Calculated properties

r2SCAN+rVV10 run on CrSI (P4_2/mmc, no. 131) finished: ΔE vs. competing phases = 45 meV atom⁻¹
r2SCAN run on La2O2Te (I4/mmm, no. 139), temperature: 300, carriers: holes, doping: 19 finished: AMSET hole mobility along the second-best axis at 300 K = 31 cm²/(V s), relative contribution of polar optical phonons to hole scattering in the pure crystal at 300 K = 94 %, AMSET-calculated mobility at 300 K for a hole concentration of 10¹⁹ cm⁻³ = 34 cm²/(V s), σ (p = 10¹⁹ cm⁻³, 300 K, AMSET) = 55 S/cm, maximum p-type thermoelectric figure of merit at 300 K (assumed κL) = 0.18, deformation potential constant for holes = 5.3 eV